Crystal  Symmetry  Method  Real relative permittivity (n² − k²) at 633 nm  ε_2 at 633 nm
SnIn2La2  C2/m  r2SCAN  3.2  18
Bi2CuNi  P-3m1  r2SCAN  -15  22
Sc2CaSe3  Immm  r2SCAN  -0.20  1.8
Zn11Tb3  Immm  r2SCAN  -9.0  21